First-principles data

According to PET-OMat-S (machine-learned potential), CrTi6C4Al (space group P-6m2) has a c44 of 90.00 GPa, a Poisson's ratio νH in the Hill approximation of 0.258, a longitudinal acoustic velocity (polycrystalline average) of 8.333 km/s, a transverse acoustic velocity vT in polycrystalline form of 4.761 km/s and a Debye temperature from elastic constants of 680.2 K.